{"compound": "Be2Zn3SSe4", "space_group": "R3m", "method": "OFR2", "harmonic average of the effective mass of holes over crystal directions [m_0]": 0.415}
{"compound": "Mg2Zn4Se3S2Te", "space_group": "P1", "method": "r2SCAN+SOC", "harmonic average of the effective mass of holes over crystal directions [m_0]": 0.446, "mixing energy relative to Mg2Zn4S5Te and Mg2Zn4Se5Te in the P3 structure [meV per atom]": 6.324}
{"compound": "CaPb2SnTe4", "space_group": "P2/m", "method": "DFT (LDA)", "remark": "doubtful", "harmonic average of the effective mass of holes over crystal directions [m_0]": 0.090}
{"compound": "ZnPSe3", "space_group": "R-3", "method": "PBEsol+D3(BJ)", "harmonic average of the effective mass of holes over crystal directions [m_0]": 0.612}